Calculated properties

zirconium iron silicide (Zr2Fe3Si) [P6_3/mmc], (10-12) slab; r²SCAN; WF 3.4 eV